ZrPdZn2 (Cmcm)
functional: r²SCAN
Zr-4d N(EF) per eV per Zr atom: 1.70
Pd-4d N(EF) per eV per Pd atom: 0.22
Zn-3d N(EF) per eV per Zn atom: 0.019

Rb2MgBr3Cl (Immm)
functional: r2SCAN+rVV10 shifted to the HSE06 gap
long-wavelength limit of the optical refractive index n∞: 1.69
electronic contribution to the dielectric constant: 2.87
n(589 nm): 1.72
optical anisotropy Δn in the long-wavelength limit: 0.020
birefringence at a wavelength of 589 nm: 0.022
Abbe's number: 39

LaScS3 (Pnma)
functional: r²SCAN
electron effective mass mn* (density of states): 0.54 m_0
effective conduction band density of states (300 K): 1e+19 cm^-3
CB1–CB2 separation: 0.42 eV
effective mass of a hole (m*h): 0.58 m_0
m*_DOS,h: 0.64 m_0
Nv at room temperature: 1.3e+19 cm^-3

double perovskite Ba2CaTeO6
functional: r2SCAN + SOC
valence-band spin-orbit splitting ΔSO: 0.018 eV
SOC-induced valence-band spin splitting: 0.00 meV
k-linear spin-splitting coefficient of the valence band: 0.00 eV Å
spin-orbit-induced spin splitting in the conduction band: 0.00 meV
linear spin-splitting coefficient of the conduction band: 0.00 eV Å

LaScSi (I4/mmm)
functional: r²SCAN
La-5d N(EF) per eV per La atom: 0.53
La-4f N(EF) per eV per La atom: 0.042
Sc-3d N(EF) per eV per Sc atom: 0.83
Si-3p N(EF) per eV per Si atom: 0.093

Ra2HfSe4 (I4/mmm)
functional: r2SCAN+rVV10
mean atoms-in-molecules (AIM) charge on Ra: 1.52 e
mean atoms-in-molecules (AIM) charge on Hf: 2.11 e
mean atoms-in-molecules (AIM) charge on Se: -1.29 e

Ti2Zn2In (Cmmm)
functional: r²SCAN
average Bader volume per Ti atom: 12.7 Å³
average Bader volume per Zn atom: 16.9 Å³
average Bader volume per In atom: 23.5 Å³

Zr2TaC3 (I4/mmm)
functional: r²SCAN
DOS at EF: 0.21 per eV per atom

Ni6GaSn (P4/mmm)
functional: r²SCAN
distance between the nearest nickel and gallium atoms: 2.49 Å
NN Ni–Ni separation: 2.49 Å
distance between the nearest nickel and tin atoms: 2.57 Å

Ba8EuB6N12 (Pm-3m)
functional: r²SCAN
electron occupation of the 2p subshell per boron atom: 1.5
B 2p-band center vs. VBM (occupied states): -4.91 eV
electron occupation of the 2p subshell per nitrogen atom: 4.3
N 2p-band center vs. VBM (occupied states): -4.13 eV

La2YScSe6 (P21/c)
functional: r2SCAN+rVV10
Vzz at the La nucleus: -9.66 ×10²¹ V/m²
ηQ(La): 0.33
La quadrupolar coupling constant CQ (absolute value): 48.1 MHz
frequency of the uppermost La NQR line: 10.2 MHz
Vzz at the Y nucleus: 2.63 ×10²¹ V/m²
ηQ(Y): 0.55

Zr3Ni3Sb4 (I-43d)
functional: r²SCAN
electron effective mass mn* (density of states): 0.77 m_0
effective conduction band density of states (300 K): 1.7e+19 cm^-3
CB1–CB2 separation: 0.00 eV
effective mass of a hole (m*h): 1.5 m_0
m*_DOS,h: 8.9 m_0
Nv at room temperature: 6.7e+20 cm^-3

YRu2 (P63/mmc)
functional: r²SCAN
second-order elastic constant C11: 240 GPa
second-order elastic constant C12: 174 GPa
second-order elastic constant C13: 132 GPa
second-order elastic constant C33: 237 GPa
second-order elastic constant C44: 40.1 GPa

Sr3Mn2O6 (I4/mmm)
functional: r2SCAN+U
volume per atom: 13.5 A^3/atom

ScZr2Fe9 (R-3m)
functional: r²SCAN
magnetic moment per atom: 1.51 μB per atom

Mg3Ni8In (R3m)
functional: r²SCAN
resistivity–mean free path product along the worst axis: 11.0 ×10⁻¹⁶ Ω m²
transport spin polarization: 20 %

C14 Laves phase TiFe2 (P63/mmc)
functional: r²SCAN
second-order elastic constant C11: 278 GPa
second-order elastic constant C12: 87.4 GPa
second-order elastic constant C13: 74.8 GPa
second-order elastic constant C33: 286 GPa
second-order elastic constant C44: 71.3 GPa

C15H18N2O2S (P-1)
functional: r2SCAN+rVV10
distance between the nearest hydrogen and nitrogen atoms: 1.02 Å
distance between the nearest carbon and hydrogen atoms: 1.08 Å
distance between the nearest carbon and oxygen atoms: 1.23 Å
distance between the nearest carbon and nitrogen atoms: 1.33 Å
NN C–C separation: 1.36 Å
distance between the nearest carbon and sulfur atoms: 1.68 Å

Sr3NbAs3O (Pnma)
functional: r2SCAN+rVV10
electron occupation of the 4d subshell per niobium atom: 3.7
Nb 4d-band center vs. VBM (occupied states): -2.66 eV
electron occupation of the 4s subshell per arsenic atom: 1.7
As 4s-band center vs. VBM (occupied states): -9.50 eV
electron occupation of the 4p subshell per arsenic atom: 4.4
As 4p-band center vs. VBM (occupied states): -1.35 eV

Y6GeAs5 (C2/m)
functional: r²SCAN
remark: metallic, and in good metals electrons carry most of the heat
Pugh's ductility index (B/G): 1.72
longitudinal sound velocity: 5.07 km s⁻¹
shear-wave speed cs: 2.90 km s⁻¹
mean sound speed: 3.22 km s⁻¹
Debye temperature TD: 329 K
minimum lattice contribution to the thermal conductivity: 0.71 W/mK

La6NiAg (I4/mmm)
functional: r²SCAN
volume per atom: 31.6 A^3/atom

tetragonal TbPO4
functional: r²SCAN
ΔE(VB1–VB2): 0.04 eV

Sr2Ir4GeAs3 (P-4m2)
functional: r²SCAN
average Bader volume per Sr atom: 16.7 Å³
average Bader volume per Ir atom: 21.7 Å³
average Bader volume per Ge atom: 14.7 Å³
average Bader volume per As atom: 17.2 Å³

SrLaIr (P21/m)
functional: r²SCAN
absorption cross section per unit volume of a small sphere in water from 400 to 700 nm: 21 μm²/μm³
absorption cross section per unit volume of a small sphere in water from 700 to 1350 nm: 8.2 μm²/μm³